Simulation summary

bare Ru(0001), reaction Hf(OiPr)4 → C12H27HfO4* + H* (by C-H scission; Hf(OiPr)4 = tetraisopropoxohafnium) at a full inhibitor layer of butanethiol (bound by BuSH → C4H9S* + ½ H2; 5.7 per nm²), 1.57 nm² cell
functional: rev-vdW-DF2//r2SCAN+rVV10
remark: not checked against measurements; from a constrained structure, not a true saddle; the inhibitors move aside, over an unknown barrier
ΔETS (vs. separated reactants): 3.35 eV
Ea from the adsorbed state: 4.07 eV
ΔETS, inhibited minus uninhibited surface, each at its best site: 5.40 eV

amorphous SiO2 with 4.1 OH/nm², reaction O-[C3H9Si]* + CoCp2 → O-Co(C5H5)* + [C3H9Si]C5H5 (CoCp2 = bis(cyclopentadienyl)cobalt) at a full inhibitor layer of (dimethylamino)trimethylsilane (bound by SiMe3(NMe2) + H* → SiC3H9* + C2H7N; 2.8 per nm²), 1.45 nm² of surface per supercell
functional: rev-vdW-DF2//r2SCAN+rVV10
remark: not checked against measurements; from a constrained structure, not a true saddle; one patch of a glass that a learned potential made; the slab has a lower form
ΔETS (vs. separated reactants): 3.10 eV
Ea from the adsorbed state: 3.54 eV

W(110) (clean surface), reaction [C4H10O3P]H* + Mo(NtBu)2(NMe2)2 → [C4H10O3P]Mo(NtBu)2(NMe2)* + HNMe2 (Mo(NtBu)2(NMe2)2 = bis(tert-butylimido)bis(dimethylamido)molybdenum) at a full inhibitor layer of butylphosphonic acid (bound by BuPO3H2 → PC4H10O3* + ½ H2; 5.4 per nm²), 1.48 nm² of surface per supercell
functional: optB88-vdW//r2SCAN+rVV10
remark: not checked against measurements; from a constrained structure, not a true saddle
ΔETS (vs. separated reactants): 4.81 eV
Ea from the adsorbed state: 5.79 eV

amorphous Si3N4 surface with 4.3 NH2 nm⁻² and 4.3 NH nm⁻², reaction [C2H3O2]* + Hf(NMe2)4 → NMe2* + [C2H3O2]Hf(NMe2)3 (Hf(NMe2)4 = tetrakis(dimethylamido)hafnium) at a full inhibitor layer of acetic acid (bound by AcOH + NH2* → C2H3O2* + NH3; 4.3 per nm²), 1.16 nm² of surface per supercell
functional: rev-vdW-DF2//r2SCAN+rVV10
remark: not checked against measurements; an unconfirmed saddle; its edge-sharing tetrahedra may be unusually reactive; one patch of a glass that a learned potential made; the slab has a lower form
ΔETS (vs. separated reactants): 1.00 eV
Ea from the adsorbed state: 1.70 eV

amorphous Al2O3 with 7.2 OH/nm², reaction Ru(tmm)(CO)3 → Ru(tmm)(CO)2* + CO (Ru(tmm)(CO)3 = tricarbonyl(trimethylenemethane)ruthenium) at a full inhibitor layer of acetylacetone (enol) (bound by Hacac + OH* → C5H7O2* + H2O; 3.6 per nm²), less one molecule per cell,, 1.11 nm² of surface per supercell
functional: HSE06-D3(BJ)//r2SCAN+rVV10
remark: not checked against measurements; an unconfirmed saddle; one patch of a glass that a learned potential made; the slab has a lower form
ΔETS (vs. separated reactants): 1.81 eV
Ea from the adsorbed state: 2.28 eV
ΔETS, inhibited minus uninhibited surface, each at its best site: 1.06 eV

clean TiN(100) surface, reaction [C6H6N]* + Mo(PhEt)2 → [C6H6N]Mo(PhEt)* + PhEt (Mo(PhEt)2 = bis(ethylbenzene)molybdenum) at a full inhibitor layer of aniline (bound by aniline → C6H6N* + ½ H2; 4.5 per nm²), 1.78 nm² of surface per supercell
functional: optB88-vdW//r2SCAN+rVV10
remark: not checked against measurements; a structure isn't fully relaxed; from a constrained structure, not a true saddle
ΔETS (vs. separated reactants): 5.34 eV

a-HfO2 with 6.7 F/nm², reaction F* + BuSH → SBu* + HF (BuSH = butanethiol), 1.19 nm² of surface per supercell
functional: optB88-vdW//r2SCAN+rVV10
remark: r2SCAN+rVV10 missed its lab check on barriers; one patch of a glass that a learned potential made; the slab has a lower form
ΔETS (vs. separated reactants): 0.15 eV

amorphous TiO2 with 4.1 OH/nm², reaction [C5H6N]* + Ru(tmm)(CO)3 → [C5H6N]Ru(tmm)(CO)2* + CO (Ru(tmm)(CO)3 = tricarbonyl(trimethylenemethane)ruthenium) at a full inhibitor layer of pyridine (bound by pyridine + H* → C5H6N*; 1.4 per nm²), less one molecule per cell,, 1.46 nm² of surface per supercell
functional: HSE06-D3(BJ)//r2SCAN+rVV10
remark: not checked against measurements; an unconfirmed saddle; one patch of a glass that a learned potential made
ΔETS (vs. separated reactants): 1.30 eV
Ea from the adsorbed state: 2.08 eV

Cu(111) (clean surface), reaction RuCp2 → C10H9Ru* + H* (by C-H scission; RuCp2 = bis(cyclopentadienyl)ruthenium) at a full inhibitor layer of ethanol (bound by EtOH → C2H5O* + ½ H2; 4.7 per nm²), less one molecule per cell,, 1.48 nm² of surface per supercell
functional: rev-vdW-DF2//r2SCAN+rVV10
remark: not checked against measurements; an unconfirmed saddle; the inhibitors move aside, over an unknown barrier
ΔETS (vs. separated reactants): 1.25 eV
Ea from the adsorbed state: 1.73 eV
ΔETS, inhibited minus uninhibited surface, each at its best site: 0.79 eV

hydroxylated monoclinic ZrO2(-111), with 4.5 bridging OH per nm², reaction Ru(tmm)(CO)3 → Ru(tmm)(CO)2* + CO (Ru(tmm)(CO)3 = tricarbonyl(trimethylenemethane)ruthenium) at a full inhibitor layer of 3-hexyne (bound by hexyne + H* → C6H11*; 3.0 per nm²), 1.33 nm² cell
functional: HSE06-D3(BJ)//r2SCAN+rVV10
remark: not checked against measurements; from a constrained structure, not a true saddle
ΔETS (vs. separated reactants): 3.94 eV
Ea from the adsorbed state: 4.37 eV
ΔETS, inhibited minus uninhibited surface, each at its best site: 3.23 eV